We ran r²SCAN on Sr2LaRh4Sb3 (space group P-4m2) and found that its mass per unit volume is 7.79 g/cm3.

We ran r²SCAN on Ba2BiO6Y (space group C2/m) and found that its mass per unit volume is 7.00 g/cm3.

When CoCuSn6 (space group R-3) is calculated with r²SCAN, the mass per unit volume is 7.51 g/cm3.

When Mn4NbTi (space group R3m) is calculated with r²SCAN, the mass per unit volume is 7.09 g/cm3.

We ran r²SCAN on Ba3O(CO4) (space group I4/mcm) and found that its mass per unit volume is 6.04 g/cm3.

When Ag3HfRbS4 (space group P-43m) is calculated with r2SCAN+rVV10 (remark: elastically unstable), the mass per unit volume is 4.77 g/cm3.

When K4Fe3F12 (space group C2/m) is calculated with r2SCAN+U, the mass per unit volume is 3.44 g/cm3.

We ran r2SCAN+rVV10 on NpRbS3 (space group Pm-3m) and found that its mass per unit volume is 5.03 g/cm3.

When Al4Fe2Sc (space group I4/mmm) is calculated with r²SCAN, the mass per unit volume is 4.22 g/cm3.

We ran r²SCAN on Au2Sc5Si2 (space group Cmce) and found that its mass per unit volume is 6.28 g/cm3.

We ran r²SCAN on Nb5Si3 (space group P63/mcm) and found that its mass per unit volume is 7.02 g/cm3. Experimentally, it has a density of 7.05 g/cm³ (hexagonal, stabilized by carbon, nitrogen and boron).

When Ba3Ni (space group Cmmm) is calculated with r2SCAN+rVV10 (remark: elastically unstable), the mass per unit volume is 4.11 g/cm3.

When O6Sb2W (space group Aea2) is calculated with r²SCAN, the mass per unit volume is 6.77 g/cm3. Experimentally, O6Sb2W (tungstibite, P21212) has a density of 6.9 g/cm³ (single crystal).

We ran r²SCAN on Cu2LaSn2 (space group P4/nmm) and found that its mass per unit volume is 7.79 g/cm3.

We ran r2SCAN+U on F5SnV (space group Immm) and found that its mass per unit volume is 3.87 g/cm3.

We ran r²SCAN on AgMg8 (space group I4/mmm) and found that its mass per unit volume is 2.61 g/cm3.

When MgCoMn3O8 (space group C2/m) is calculated with r2SCAN+U, the mass per unit volume is 4.45 g/cm3.

We ran r²SCAN on AgBi2CuO2Se2 (space group P-4m2) and found that its mass per unit volume is 8.86 g/cm3.

We ran r²SCAN on La3IrAu (space group Cmcm) (remark: elastically unstable) and found that its mass per unit volume is 8.80 g/cm3.

We ran r²SCAN on AgS2Yb (space group I41/amd) and found that its mass per unit volume is 6.81 g/cm3.

We ran r²SCAN on CoGaV (space group P63/mmc) and found that its mass per unit volume is 8.14 g/cm3.

We ran r²SCAN on CuNb2Sn (space group P4/mmm) and found that its mass per unit volume is 8.91 g/cm3.

We ran r2SCAN+rVV10 on BaBiFSe2 (space group P4/nmm) and found that its mass per unit volume is 6.49 g/cm3.

We ran r²SCAN on Nd5Tl3 (space group I4/mcm) (remark: elastically unstable) and found that its mass per unit volume is 8.89 g/cm3.